Simulation summary

Q: What does r²SCAN+rVV10 give for ZnPdSr$_2$ in R3m?
A: The energy of formation is -0.45 eV/atom.

Q: What does r2SCAN meta-GGA give for a (001)-oriented Ga$_2$CuS$_4$ surface in P$\bar{4}$2m (top layer a half-occupied layer of Cu, then 2 S)?
A: The outer atoms move out from slab middle (Cu) is -0.91 Å.

Task: estimate the HSE06 hybrid DFT result for a (010)-oriented Sc$_2$Te$_3$ surface in Immm (top layer Sc$_2$Te$_3$, then Sc$_2$Te$_3$, from the bulk band edges).
Answer: ionization energy 4.87 eV

Task: estimate the r²SCAN with HSE06 band edges result for carbon at the phosphorus position (CP) in Cu$_2$P$_7$ in C2/m (8j site at (0.12, 0.34, 0.17), most favorable growth conditions for the defect).
Answer: formation energy with Fermi level in mid gap 1.50 eV

Task: estimate the r²SCAN+rVV10 result for Sc$_2$CCl$_2$ in P$\bar{3}$m1.
Answer: layer thickness between outermost nuclei 5.78 Å, layer strain when freed 0.0 %, layer spacing in the crystal 8.86 Å and shortest contact between layers 3.67 Å

Task: estimate the RPA+ on r²SCAN's orbitals result for interstitial hydrogen diffusion in cuprite Cu$_2$O (q = +1) (remark: r2SCAN's gap at that k-point is only 0.33 eV in one structure, and the RPA is unsure at small gaps; this method missed its lab check).
Answer: migration barrier (in all three dimensions) 0.24 eV

Task: estimate the r²SCAN with HSE06 band edges result for a missing nitrogen atom (VN) in Ca$_3$BN$_3$ in P4/mmm (Wyckoff position 1c at (0.5, 0.5, 0)) (remark: further charges may be stable).
Answer: unpaired electrons (charge +2) 1 and unpaired electrons (charge +1) 0.00

Q: What does r²SCAN+rVV10 with HSE06 band edges give for a missing cadmium atom (VCd) in Cd$_5$TeS$_4$ in I$\bar{4}$m2 (4e site at (0, 0, 0.19), most favorable growth conditions for the defect) (remark: further charges may be stable)?
A: The formation energy with Fermi level at valence band top (charge +3) is 1.89 eV, the formation energy with Fermi level at valence band top (charge +2) is 1.50 eV, the formation energy with Fermi level at valence band top (charge -1) is 1.83 eV and the formation energy with Fermi level at valence band top (charge -2) is 3.05 eV.

Q: What does r²SCAN with HSE06 band edges give for sodium at the lithium position (NaLi) in Li$_2$O in Pnma (Wyckoff position 4c at (0.01, 0.25, 0.16))?
A: The unpaired electrons (charge +1) is 1 and the unpaired electrons (charge 0) is 0.00.

Q: What does r²SCAN with HSE06 band edges give for V_O in AgSnO(AsO₄) in C2/c, no. 15 (site 8f at 0.1 0.21 0.62, in equilibrium with the phases into which the crystal would decompose) (remark: further charges may be stable)?
A: The formation energy with Fermi level at valence band top (charge 0) is 1.45 eV.

Task: estimate the r2SCAN meta-GGA result for a (110)-oriented PtPu surface in Cmcm (top layer Pt, then Pu).
Answer: moment within spheres of topmost atoms (Pu) 5.00 μB

Task: estimate the r2SCAN meta-GGA result for a (001)-oriented RuNiY$_2$ surface in P4/mmm (top layer Ni, then Y and, on the other side, top layer Y, then Ru).
Answer: mean surface energy 1.58 J/m² and mean tensile surface stress averaged over directions -0.5 N/m

Q: What does r²SCAN with HSE06 band edges give for F on O's site in MgZn7O8 in Cm (site 2a at 0.78 0 0.67, in the growth that favours it most)?
A: The formation energy with Fermi level at valence band top (charge +1) is -1.67 eV and the formation energy with Fermi level at valence band top (charge 0) is 1.10 eV.

Q: What does r2SCAN meta-GGA give for a (111)-oriented pyrite-type RuS$_2$ surface in Pa$\bar{3}$ (top layer 3 S, then S)?
A: The work function is 5.83 eV.

Task: estimate the HSE06 hybrid DFT result for the hydrogen-aluminum pair (H$_{\mathrm{i}}$–Al$_{\mathrm{Zn}}$) in zinc-blende ZnS (remark: shallow levels aren't counted).
Answer: highest stable charge 2 e and lowest stable charge 0 e

Task: estimate the r²SCAN with HSE06 band edges result for antisite niobium on the indium sublattice (NbIn) in NbInSr$_2$O$_6$ in P2$_1$/c (remark: further charges may be stable).
Answer: unpaired electrons (charge +2) 0.00, unpaired electrons (charge +1) 1, unpaired electrons (charge 0) 2 and unpaired electrons (charge -1) 3

Task: estimate the r2SCAN meta-GGA result for the (111) surface of Li23Sr6 in Fm-3m (ending in Li over 3 Li).
Answer: work function 2.82 eV

Task: estimate the DD-RSH-CAM result for niobium at the tungsten position (NbW) in orthorhombic W$_3$Sc$_2$O$_{12}$ (on the 8d position, fractional coordinates 0.14, 0.4, 0.38) (remark: further charges may be stable).
Answer: transition level above valence band (+2/-1) 3.09 eV and transition level below conduction band (+2/-1) 5.17 eV

Task: estimate the r²SCAN+rVV10 result for a (0001)-oriented La$_5$Sb$_3$ surface in P6$_3$/mcm (top layer a half-occupied layer of La, then La$_3$Sb$_3$).
Answer: work function 2.45 eV

Q: What does r2SCAN meta-GGA give for a random alloy of RuAl$_{0.233}$Sc$_{0.767}$ in Pm$\bar{3}$m?
A: The energy of formation is -0.58 eV/atom.

Q: What does r²SCAN with HSE06 band edges give for lithium at the zinc position (LiZn) in cubic In$_2$ZnS$_4$ in Fd$\bar{3}$m (at the defect's most favorable μ limit)?
A: The formation energy with Fermi level in mid gap is 0.34 eV.

Q: What does r2SCAN meta-GGA give for the (130) surface of LuAlO3 in Imma (ending in half a plane of LuO over O, from the bulk band edges)?
A: The ionization energy is 6.39 eV.

Q: What does r2SCAN meta-GGA give for a (10$\bar{1}$0)-oriented In$_3$CuPd$_2$La$_3$ surface in P$\bar{6}$2m (top layer La, then Pd)?
A: The tensile surface stress averaged over directions is 0.9 N/m.

Task: estimate the r²SCAN+rVV10 result for GeSe in Pnma.
Answer: layer thickness between outermost nuclei 2.59 Å, layer spacing in the crystal 5.48 Å and shortest contact between layers 3.48 Å

Q: What does r²SCAN+rVV10 with HSE06 band edges give for chlorine at the oxygen position (ClO) in C$_{16}$H$_6$O$_8$Pb$_2$ in C2/m (Wyckoff 8j, x = 0.2, y = 0.19, z = 0.79)?
A: The unpaired electrons (charge +1) is 0.00 and the unpaired electrons (charge 0) is 1.

Task: estimate the r2SCAN meta-GGA result for a (101)-oriented Ga$_2$AgSr$_5$ surface in I4/mcm (top layer Ga, then Sr and Sr).
Answer: work function 2.79 eV

Task: estimate the HSE06 hybrid DFT result for a missing selenium atom (VSe) in Be$_4$Te$_3$Se in P$\bar{4}$m2.
Answer: transition level above valence band (+2/+1) 1.44 eV, transition level below conduction band (+2/+1) 1.19 eV, transition level above valence band (+1/0) 1.60 eV, transition level below conduction band (+1/0) 1.03 eV, transition level above valence band (0/-2) 2.11 eV and transition level below conduction band (0/-2) 0.51 eV

Task: estimate the r2SCAN meta-GGA result for a (0001)-oriented In$_2$Pd$_4$LaSr surface in P$\bar{6}$m2 (top layer Pd, then In).
Answer: work function 4.25 eV

Task: estimate the HSE06 hybrid DFT result for a (110)-oriented Ti$_2$MnO$_4$ surface in I4$_1$/a (top layer Mn, then O, from the bulk band edges).
Answer: ionization energy 4.55 eV

Task: estimate the r²SCAN+rVV10 result for a (210)-oriented NaCl-type SrS surface (top layer SrS, then SrS).
Answer: tensile surface stress averaged over directions 0.5 N/m

Q: What does r2SCAN meta-GGA give for a (100)-oriented Cu$_2$Bi$_2$O$_2$TeS surface in P4mm (top layer BiCuOTe, then BiCuOS)?
A: The work function is 3.99 eV.

Task: estimate the r2SCAN meta-GGA result for a (13$\bar{2}$)-oriented Ga$_3$Sc$_5$ surface in C2/m (top layer Sc, then ScGa).
Answer: tensile surface stress averaged over directions 0.5 N/m